Computed values

We ran GGA-PBEsol on the (100) surface of tetragonal In4ScN5 (I4/m, no. 87) (t_film = 3.6 Å) (remark: doubtful) and found that its electron work function is 4.48 eV. We ran SG4 on Bi_Si in tetragonal PbPt5Si (P4/mmm, no. 123) (1 out of 4) and found that its density of states N(E) averaged over approximately E_F ± 0.4 eV is 0.260 states/eV per atom. When monoclinic LuY3Si4 (Cm, no. 8) is calculated with r²SCAN, the heat of formation is -0.87 eV/atom. We ran r²SCAN+SOC on the (001) surface of orthorhombic MoUC2 (Pnma, no. 62) (t_film = 11.0 Å) (remark: doubtful: it includes the strain energy of another functional's geometry) and found that its surface energy γ is 3.09 J/m².